Within r2SCAN meta-GGA, Va_{O}⁰ in Ru7IrO16 (space group Immm) (site 8l at 0 0.19 0.37, O-rich) is found to have a defect formation energy of 3.95 eV.

Va_{Si}⁰ in NbPdSi (space group Pnma) (Si-rich) was studied in r2SCAN meta-GGA, where its defect formation energy equals 2.92 eV.

Va_{Si}⁰ in Ti5Si4 (space group Pnma) (site 4c at 0.04 0.25 0.39, Si-rich) was studied in r2SCAN meta-GGA, where its defect formation energy equals 3.02 eV.

Within r2SCAN meta-GGA, Va_{Hf}⁰ in CrB-type HfAl (Hf-rich) is found to have a defect formation energy of 3.39 eV.

Va_{Ir}⁰ in SrIrIn4 (space group Pmma) (Ir-rich) was studied in r2SCAN meta-GGA, where its defect formation energy equals 1.37 eV.

Va_{P}⁰ in BaCu2P4 (space group Fddd) (P-rich) was studied in r2SCAN meta-GGA, where its defect formation energy equals 1.37 eV.

Va_{Y}⁰ in Y2WO6 (yttrium oxytungstate) (space group P2/c) (site 4g at 0.3 0.31 0.92, Y-rich) was studied in r2SCAN meta-GGA, where its defect formation energy equals 13.25 eV.

Within r2SCAN+rVV10, Va_{S}⁰ in As2Te2S (space group R-3m) (S-rich) is found to have a defect formation energy of 1.85 eV.

A neutral N vacancy in In3GaN4 (space group Cm) (site 2a at 0.43 0 0.1, N-rich) was studied in r2SCAN meta-GGA, where its defect formation energy equals 0.41 eV.

Within r2SCAN meta-GGA, a neutral Gd vacancy in Gd2ZnO4 (space group C2/m) (site 4i at 0.11 0 0.45, Gd-rich) is found to have a defect formation energy of 12.32 eV.

Within r2SCAN+rVV10, Va_{Te}⁰ in rhombohedral germanium monotelluride (Te-rich) is found to have a defect formation energy of 2.17 eV.

Within r2SCAN meta-GGA, Va_{S}⁰ in Mg2CdZnS4 (space group I-42m) (S-rich) is found to have a defect formation energy of 3.86 eV.

Within r2SCAN meta-GGA, Va_{Be}⁰ in BeSnAsP (space group I212121) (Be-rich) is found to have a defect formation energy of 2.99 eV.

Va_{Ru}⁰ in Ru4Si3 (space group Pnma) (site 4c at 0.35 0.25 0.24, Ru-rich) was studied in r2SCAN meta-GGA, where its defect formation energy equals 1.52 eV.

A neutral Ag vacancy in BaAg5In (space group Pnma) (site 4c at 0.43 0.25 0.6, Ag-rich) was studied in r2SCAN meta-GGA, where its defect formation energy equals 0.42 eV.

Within r2SCAN meta-GGA, Va_{Sc}⁰ in orthorhombic perovskite scandium orthoaluminate (Sc-rich) is found to have a defect formation energy of 13.72 eV.

A neutral Co vacancy in MgCo6P4 (space group P-6m2) (site 3j at 0.54 0.46 0, Co-rich) was studied in r2SCAN meta-GGA, where its defect formation energy equals 1.07 eV.

Va_{Pr}⁰ in PrCr2B6 (space group Immm) (Pr-rich) was studied in r2SCAN meta-GGA, where its defect formation energy equals 3.59 eV.

Va_{O}⁰ in cubic perovskite barium tin oxide (O-rich) was studied in r2SCAN meta-GGA, where its defect formation energy equals 4.41 eV.

Va_{Si}⁰ in KSi (potassium monosilicide) (space group P-43n) (site 24i at 0.06 0.43 0.68, Si-rich) was studied in r2SCAN meta-GGA, where its defect formation energy equals 1.54 eV.

Within r2SCAN meta-GGA, Va_{Zn}⁰ in MgZn7O8 (space group P3m1) (site 1b at 1/3 2/3 0.5, Zn-rich) is found to have a defect formation energy of 6.22 eV.

A neutral Y vacancy in Y3TaO7 (space group C2221) (site 8c at 0.23 0.27 0.26, Y-rich) was studied in r2SCAN meta-GGA, where its defect formation energy equals 12.57 eV.

A neutral Zn vacancy in LaZnGa (space group P63/mmc) (Zn-rich) was studied in r2SCAN meta-GGA (remark: Another defect let the crystal relax to a form that is 20 meV per atom lower, so the crystal is unstable at 0 K, and these numbers are for the undistorted form), where its defect formation energy equals 1.36 eV.

Within r2SCAN meta-GGA, a neutral N vacancy in 3R β-CuSCN (space group R3m) (N-rich) is found to have a defect formation energy of 3.01 eV.

Va_{Te}⁰ in Te4O9 (space group R-3) (site 18f at 0.02 0.28 0.58, Te-rich) was studied in r2SCAN+rVV10, where its defect formation energy equals 6.27 eV.

A neutral O vacancy in V3O5 (space group P2/c) (site 4g at 0.42 0.15 0.86, O-rich) was studied in r2SCAN+U, where its defect formation energy equals 5.17 eV.

Va_{Ca}⁰ in CaZrO3 (calcium zirconium oxide) (space group R3c) (Ca-rich) was studied in r2SCAN meta-GGA, where its defect formation energy equals 10.08 eV.

Va_{Cs}⁰ in CsAgNpS3 (space group Cmcm) (Cs-rich) was studied in r2SCAN+rVV10, where its defect formation energy equals 3.95 eV.

Va_{Zr}⁰ in Hf12ZrN7 (space group R-3) (Zr-rich) was studied in r2SCAN meta-GGA, where its defect formation energy equals 3.74 eV.

Va_{Se}⁰ in GeAs4Se8 (space group F-43m) (site 16e at 0.12 0.12 0.12, Se-rich) was studied in r2SCAN+rVV10, where its defect formation energy equals 0.83 eV.

A neutral Ti vacancy in Ti4ON3 (space group Pm-3m) (site 3c at 0 0.5 0.5, Ti-rich) was studied in r2SCAN meta-GGA, where its defect formation energy equals 1.37 eV.

Within r2SCAN+rVV10, a neutral O vacancy in Cs4SnO4 (space group P21/c) (site 4e at 0.08 0.23 0.98, O-rich) is found to have a defect formation energy of 3.39 eV.